Simulation summary

Formula	Space group	System	Theory	Remark	Substitutional energy [eV]
tetragonal InCuAg4	P4/mmm	Au incorporated on the Ag sublattice (13-fold site), site fraction 1/16	r2SCAN+SOC	doubtful: it includes the strain energy of another functional's geometry	-0.37
tetragonal Cu2Ca3	P4/mbm	Sc incorporated on the Ca sublattice (6-fold site), site fraction 1/18	r2SCAN+SOC	doubtful: it includes the strain energy of another functional's geometry	0.22
cubic W7Ta	Pm-3	Hf incorporated on the Ta sublattice, site fraction 1/8	HSE06	-	1.07
trigonal La2H2Cl3I	P3m1	F incorporated on the Cl sublattice (site 2 of 3), site fraction 1/12	SevenNet-0+D3(BJ) (machine-learned potential)	-	-1.52
tetragonal In2Ni6C	P4/mmm	N incorporated on the C sublattice, site fraction 1/4	HSE06	-	-0.15
tetragonal In2ZnY	P4/mmm	Sc incorporated on the Y sublattice, site fraction 1/8	PBEsol	-	0.31
CdZn4O5	I-4m2	Ga substituting for Cd, 1 in 5	LDA	doubtful: it includes the strain energy of another functional's geometry	-1.93
Pd3AgSe6	R3	Te substituting for Se (site 1 of 2), 1 in 24	r2SCAN	-	0.06
LaAu3In4	P4/mmm	Pt substituting for Au (5-fold site), 1 in 12	MS1	doubtful: it includes the strain energy of another functional's geometry	-0.28
monoclinic Ge5Si3C6	Cm	Al incorporated on the Ge sublattice (site 5 of 5), site fraction 1/20	PBEsol	doubtful: it relaxed to a cell whose proportions differ from the given one's by over 8%	-0.33
CaGeO3 wollastonite	P-1	Sn incorporated on the Ge sublattice (site 2 of 3), site fraction 1/6	HSE06	-	1.67
Zr2La2O7 pyrochlore	-	C incorporated on the O sublattice (next to 4 La), site fraction 1/28	r2SCAN+rVV10	-	10.07
Bi2Te3-type In2Te3	R-3m	Ge substituting for In, 1 in 14	r2SCAN+D3(BJ)	-	0.80
cubic SnZnRhRu	F-43m	Ag incorporated on the Zn sublattice, site fraction 1/8	vdW-DF-cx	doubtful: it includes the strain energy of another functional's geometry	1.25
ZnSnPSb	I212121	C substituting for P, 1 in 8	PBEsol+D3	doubtful: it includes the strain energy of another functional's geometry	2.66
K2MgC2O6	R-3m	Ag substituting for Mg, 1 in 4	PET-OMat-S (machine-learned potential)	-	5.71
monoclinic Cu2Co8NbTi	Cm	Zn incorporated on the Cu sublattice (next to 12 Co, 3 Cu and 1 Nb), site fraction 1/6	SOGGA11	doubtful: it includes the strain energy of another functional's geometry	-0.50
δ-Pd2Al3	P-3m1	Co substituting for Pd, 1 in 18	HSE06	doubtful: it includes the strain energy of another functional's geometry	1.63
SiGe	Cmc21	As substituting for Ge (next to 3 Ge and 1 Si), 1 in 18	PBEsol	-	0.30
Hf6PdCu	C2/m	Ag substituting for Cu, 1 in 4	PET-MAD-S 1.6 (machine-learned potential)	-	0.36
wolframite-type VInO4	P2/c	Pb incorporated on the In sublattice, site fraction 1/4	LDA	doubtful: it includes the strain energy of another functional's geometry	1.91
1T-ZrTe2	P-3m1	Ta substituting for Zr, 1 in 9	LDA	doubtful: it includes the strain energy of another functional's geometry	1.76
rhombohedral Zn2CdBeS4	R3m	Sb incorporated on the S sublattice (next to 1 Be and 3 Zn), site fraction 1/16	MACE-MPA-0 (machine-learned potential)	-	3.25
monoclinic Cd5MgTe6	P2	Zn incorporated on the Cd sublattice (site 3 of 3), site fraction 1/10	mBEEF	doubtful: it includes the strain energy of another functional's geometry	0.17